DFT results

orthorhombic SrSiO3 (strontium metasilicate) (#19), lattice fixed to that of BaSiO3 by GGA-PBEsol -> total (electronic + ionic) dielectric constant 9; vs measured: unstrained SrSiO3 (C2/c): static permittivity = 7 (approximate value)
monoclinic BaSr2CaSe4 (#10) by r2SCAN+D3(BJ)-ATM -> total (electronic + ionic) dielectric constant 12
rhombohedral B3Al4P3As4 (#160) by GGA-PBEsol (remark: doubtful) -> total (electronic + ionic) dielectric constant 12
monoclinic GaAlB2N4 (#6) by GGA-PBEsol -> total (electronic + ionic) dielectric constant 10
rhombohedral RbK2LaCl6 (#146) by r2SCAN meta-GGA -> total (electronic + ionic) dielectric constant 5
RbBrCl2 (R-3m) by GGA-PBEsol -> total (electronic + ionic) dielectric constant 10
cubic NaAg3HfSe4 (#215) by DFT-LDA -> total (electronic + ionic) dielectric constant 7
monoclinic MgSnP2O8 (#12), -1.5% equibiaxial strain in (100) by GGA-PBEsol -> total (electronic + ionic) dielectric constant 8
FrK2F3 (P-3m1), +1.2% uniaxial strain along [0001] by GGA-PBEsol -> total (electronic + ionic) dielectric constant 8
trigonal SrMg2AsP (#164), 2/2 SL by GGA-PBEsol -> total (electronic + ionic) dielectric constant 15
rhombohedral Zn7S4Se3 (#160) by GGA-PBEsol -> total (electronic + ionic) dielectric constant 9
tetragonal MgZnSSe (#115) by GGA-PBEsol -> total (electronic + ionic) dielectric constant 8
Na3InCl6 (R-3) by r2SCAN meta-GGA -> total (electronic + ionic) dielectric constant 6
tetragonal Cs2TeCl4Br2 (#139) by r2SCAN+D3(BJ)-ATM -> total (electronic + ionic) dielectric constant 7
tetragonal GeSiC2 (#115), under an applied pressure of 8 GPa by GGA-PBEsol -> total (electronic + ionic) dielectric constant 11
trigonal Ba2MgF6 (#164) by GGA-PBEsol -> total (electronic + ionic) dielectric constant 15
monoclinic KAgO2 (#15), +1% equibiaxial strain in (001) by r2SCAN+D4 -> total (electronic + ionic) dielectric constant 6
tetragonal BaYF5 (#123), -0.75% equibiaxial strain in (001) by r2SCAN meta-GGA -> total (electronic + ionic) dielectric constant 11
SrPbF6 (R-3) by GGA-PBEsol (remark: doubtful: two programs disagree under PBEsol) -> total (electronic + ionic) dielectric constant 16
triclinic SiGeO4 (#1), -0.5% equibiaxial strain in (100) by GGA-PBEsol -> total (electronic + ionic) dielectric constant 6
orthorhombic Li2SiS3 (#36), under an applied pressure of 2 GPa by r2SCAN+D3(BJ) -> total (electronic + ionic) dielectric constant 6
cubic Ba2CdH6 (#225), lattice fixed to that of Ba2MgH6 by r2SCAN+D3(BJ) -> total (electronic + ionic) dielectric constant 18
K3Ag3P2 (R-3m) by GGA-PBEsol (remark: doubtful) -> total (electronic + ionic) dielectric constant 14
tetragonal SrAl2Te4 (#97) by r2SCAN meta-GGA -> total (electronic + ionic) dielectric constant 11
hexagonal ZrSiC2 (#186) by GGA-PBEsol (remark: doubtful) -> total (electronic + ionic) dielectric constant 24
Cs2GeF2Cl4 (I4/mmm), +2% biaxial strain in the (001) plane by GGA-PBEsol -> total (electronic + ionic) dielectric constant 7
trigonal Li2TiN2 (#164) by r2SCAN+D3(BJ)-ATM -> total (electronic + ionic) dielectric constant 128
ilmenite cadmium metastannate, uniaxially strained by -0.75% along [11-20] by r2SCAN meta-GGA -> total (electronic + ionic) dielectric constant 12
tetragonal Zr2Pt2GaSb (#122) by r2SCAN meta-GGA (remark: doubtful) -> total (electronic + ionic) dielectric constant 20
NaYSeTe (I212121), +1.6% biaxial strain in the (001) plane by GGA-PBEsol -> total (electronic + ionic) dielectric constant 15
monoclinic K4HClBr2 (#10), +0.75% equibiaxial strain in (001) by GGA-PBEsol -> total (electronic + ionic) dielectric constant 7
tetragonal CsAgBr2 (#129) by r2SCAN meta-GGA -> total (electronic + ionic) dielectric constant 8